Computed values

We ran BEEF-vdW on a Ni3Sb2As2(010) slab (P21/c, no. 14) (film thickness 12.7 Å) and found that its density of electronic states g(E) within roughly 0.2 eV on either side of the Fermi level is 0.609 states/eV per atom.
We ran r2SCAN meta-GGA on a bct Sn(101) slab (I4/mmm, no. 139) (film thickness 10.3 Å) (remark: doubtful) and found that its density of electronic states g(E) within roughly 0.2 eV on either side of the Fermi level is 0.473 states/eV per atom.
When a Ti2VSn(110) slab (P4/mmm, no. 123) (film thickness 11.7 Å) is calculated with GGA-PBEsol, the density of electronic states g(E) within roughly 0.2 eV on either side of the Fermi level is 1.152 states/eV per atom.
When BaPtPdAl2 (Cmme, no. 67) is calculated with HISS, the density of electronic states g(E) within roughly 0.2 eV on either side of the Fermi level is 0.527 states/eV per atom.
When an ordered LaPd2In0.5Al0.5(10-10) slab (P-3m1, no. 164) (film thickness 3.9 Å) is calculated with GGA-PBEsol, the density of electronic states g(E) within roughly 0.2 eV on either side of the Fermi level is 0.746 states/eV per atom.
We ran r2SCAN+rVV10 on a CrRu2(100) slab (C2/m, no. 12) (film thickness 13.9 Å) and found that its density of electronic states g(E) within roughly 0.2 eV on either side of the Fermi level is 1.040 states/eV per atom.
When the (110) surface of MnCo3Al4 (P4/mmm) (10.0 Å film) is calculated with r2SCAN meta-GGA, the density of electronic states g(E) within roughly 0.2 eV on either side of the Fermi level is 0.512 states/eV per atom, the spin polarisation near the Fermi level is -15.86 % and the largest local magnetic moment (spin contribution) is 3.438 μB.
We ran HISS on a sheet of NbTe2 (P63/mmc) (1 layer) and found that its density of electronic states g(E) within roughly 0.2 eV on either side of the Fermi level is 0.622 states/eV per atom.
We ran MS-PBEl on HfPdZn4 (P4/mmm) and found that its density of electronic states g(E) within roughly 0.2 eV on either side of the Fermi level is 0.447 states/eV per atom.
When Ti3In (I4/mmm, no. 139) is calculated with DFT-LDA, the density of electronic states g(E) within roughly 0.2 eV on either side of the Fermi level is 1.010 states/eV per atom and the ⟨v_F⟩ is 2.318 10⁵ m/s.
When V2PtSi2 (P4/mbm, no. 127) is calculated with GGA-PBEsol, the density of electronic states g(E) within roughly 0.2 eV on either side of the Fermi level is 0.805 states/eV per atom, the Hill-averaged shear modulus G_H is 106.5 GPa, the E_Hill is 272.8 GPa, the C11 is 362.0 GPa, the C12 is 173.0 GPa and the C13 is 153.8 GPa.
When BaYBi (I4/mmm, no. 139) is calculated with DFT-LDA, the density of electronic states g(E) within roughly 0.2 eV on either side of the Fermi level is 1.401 states/eV per atom.
When an ordered ZrIn0.5Al0.5(110) slab (P4/mmm, no. 123) (film thickness 8.6 Å) is calculated with r2SCAN meta-GGA, the density of electronic states g(E) within roughly 0.2 eV on either side of the Fermi level is 0.814 states/eV per atom.
We ran HSE06 hybrid DFT on a Sc2Cu2Bi(101) slab (P4/mbm, no. 127) (film thickness 10.0 Å) and found that its density of electronic states g(E) within roughly 0.2 eV on either side of the Fermi level is 0.356 states/eV per atom.
When a CeCoC2(010) slab (Cc, no. 9) (film thickness 13.0 Å) is calculated with r2SCAN+rVV10, the density of electronic states g(E) within roughly 0.2 eV on either side of the Fermi level is 1.230 states/eV per atom.
When an IrGe(100) slab (Pnma, no. 62) (film thickness 8.3 Å) is calculated with r2SCAN meta-GGA, the density of electronic states g(E) within roughly 0.2 eV on either side of the Fermi level is 0.627 states/eV per atom.